Calculated properties

* tetragonal BaC$_2$ [No. 139]: DFT-PBEsol lowest optical-branch frequency at the BZ center (negative for an imaginary mode) 155.6 1/cm, mean electronic dielectric constant ε$_∞$ 3.617